First-principles data

Q: What does r2SCAN+rVV10 give for a surface N atom (bonded to 2 H, and to C of the adsorbate; 1.7 Å above the adsorbate-free surface's top heavy atom) beside reacted MeCHO (turned into C2H6NO (with NH2 from the slab, on Si)) on Si3N4(0001) (β phase, NH2: 6.0 nm⁻², NH: 6.0 nm⁻²) (adsorbed at a surface density of 0.67 × 10¹⁴ per cm²) (remark: other products may be lower)?
A: The N-H bond length (min) is 1.01 Å, the maximum N–H bond length is 1.02 Å and the substrate–adsorbate bond distance d(N–C) is 1.44 Å.